Computed values

The Hf_Ti defect in cubic Ti6Rh7Al16 (space group Fm-3m) (1 of 6 replaced) was studied in rSCAN, where its N(E) within ~0.4 eV of EF equals 0.524 states/eV per atom.
Within PBEsol+DMFT, the neutral K_i defect in monoclinic KCr5S8 (space group C2/m) (cell size N_atoms = 28) (remark: not the ground state) is found to have a largest lasting magnetic moment of any d shell in the paramagnetic regime of 3.145 μB and a largest instantaneous d-shell magnetic moment of 3.358 μB.
The (001) surface of LaNiCu2 (space group P-1) (12.0 Å film) was studied in r2SCAN meta-GGA, where its theoretical energy band gap equals 0.0 eV.
Within HSE06 hybrid DFT, the (001) surface of HfTiBi (space group Pnma) (9.1 Å film) is found to have a vacuum work function of 4.0 eV.
Within r2SCAN meta-GGA, a neutral H interstitial in BaHfSe3 (space group Cmcm) (30-atom cell, from the pure elements) is found to have a defect formation enthalpy ΔHf of 1.1 eV.
Within HSE06 hybrid DFT, the (010) surface of Sc2S3 (space group Fddd) (5.1 Å film) is found to have a mean nearest-neighbour distance of 2.471 Å, a film thickness t from the outermost nuclear positions of 3.171 Å and a shortest interatomic distance d_min of 2.450 Å.
the (11-20) rhombohedral Pd2Te3 surface (space group R-3m) (film thickness 8.1 Å) was studied in optPBE-vdW, where its N(E) within ~0.2 eV of EF equals 0.521 states/eV per atom.
tetragonal Ba2Cu2CoO2S2 (space group I4/mmm) was studied in r2SCAN meta-GGA (remark: doubtful: the cells may be in different spin or electronic states, so their differences needn't come from the stated change), where its N(E) within ~0.4 eV of EF equals 0.127 states/eV per atom and its spin polarisation near the Fermi level equals -63.20 %.
NbAl (space group P4/nmm) was studied in r2SCAN meta-GGA, where its N(E) within ~0.4 eV of EF equals 0.664 states/eV per atom, its Voigt–Reuss–Hill shear modulus equals 58.08 GPa, its polycrystalline Young's modulus (Hill) equals 152.0 GPa, its elastic stiffness coefficient c11 equals 185.3 GPa, its elastic stiffness coefficient c12 equals 105.3 GPa and its elastic stiffness coefficient c13 equals 89.44 GPa.
the (11-20) rhombohedral InSbTe2 surface (space group R3m) (film thickness 10.7 Å) was studied in sX-LDA, where its E_vac − E_CBM equals 4.2 eV.
Within DFT (PBEsol), a neutral Li interstitial in CaScCuSe3 (space group P21/m) (24-atom cell, from the pure elements) is found to have a defect formation enthalpy ΔHf of -0.6 eV.
Cd substituting for Li in Li2CuO2 (space group C2/m) (1 in 12) was studied in r2SCAN meta-GGA, where its unit cell dimension a equals 6.475 Å, its b-axis length equals 2.865 Å, its lattice parameter c equals 5.315 Å, its average distance from the dopant site to its 4 nearest neighbors equals 2.194 Å and its per-atom volume change ΔV/V0 equals 5.187 %.
Within DFT (PBEsol), the (100) monoclinic Mg4In3Ga2 surface (space group C2/m) (film thickness 9.2 Å) is found to have a vacuum work function of 4.0 eV.
The Cd_Al defect in hexagonal YRu3AlSn (space group P-6m2) (1 of 6 replaced) was studied in EV93, where its N(E) within ~0.4 eV of EF equals 1.168 states/eV per atom.
triclinic Na3Cu3P2S8 (space group P1) was studied in r2SCAN meta-GGA (remark: doubtful), where its directional harmonic mean hole mass ⟨1/mh*⟩⁻¹ equals 1.162 m_0.
Within PBEsol+DMFT, a neutral O vacancy in H6Cu3NiO6Cl2 (space group R-3m) (36-atom cell) is found to have a largest lasting magnetic moment of any d shell in the paramagnetic regime of 1.869 μB and a largest instantaneous d-shell magnetic moment of 1.903 μB.